Computed values

Compound  Case  Method  Remark  Reaction barrier measured from the adsorbed initial state [eV]  ΔE‡_overall (maximum of Ej − Ei with state j after state i) [eV]
a-SiO₂ (1.4 free OH nm⁻²)  etch step (*O)2SiF2 + HF(g) → (*O)SiF3 + *OH (HF breaking the Si-O back bond, with a neighbouring group of the surface as the proton's relay; once the site has reacted with 1 HF), at the Si that starts bonded to F at 1.58, F at 1.58, O at 1.59 and O at 1.60 Å, whose 1.60 Å bond breaks, 1.45 nm² cell  rev-vdW-DF2//r2SCAN+rVV10  r2SCAN+rVV10 missed its lab check on barriers; in some methods the barrier is that of a needless saddle; one patch of a glass that a learned potential made; one site of one small amorphous model; other bonds change too; the surface is metastable, as it has a lower form  1.31  1.31